{"compound": "4H-CSi", "system": "C-site Cl adjacent to the O interstitial, lowest-energy configuration for each charge state", "method": "DD-r2SCAN", "remark": "not checked against measurements", "relaxation volume (charge +1, Fermi level at the valence band top) [Å³]": 18.5, "relaxation volume (charge +1, Fermi level at the conduction band bottom) [Å³]": 18.9, "slope of the formation energy with tensile biaxial strain in the (001) plane (charge +1, Fermi level at the valence band top) [meV/%]": -485, "slope of the formation energy with tensile strain under uniaxial stress along [100] (charge +1, Fermi level at the valence band top, minimum over orientations) [meV/%]": -241, "slope of the formation energy with tensile strain under uniaxial stress along [100] (charge +1, Fermi level at the valence band top, maximum over orientations) [meV/%]": -98}
{"compound": "monoclinic HfO2", "space_group": "P2_1/c, no. 14", "system": "O-site F adjacent to the N interstitial, lowest-energy configuration for each charge state", "method": "hybrid DFT (HSE06)", "remark": "not checked against measurements", "relaxation volume (charge 0) [Å³]": 6.1, "slope of the formation energy with tensile biaxial strain in the (001) plane (charge 0) [meV/%]": -19, "slope of the formation energy with tensile strain under uniaxial stress along [100] (charge 0) [meV/%]": -36}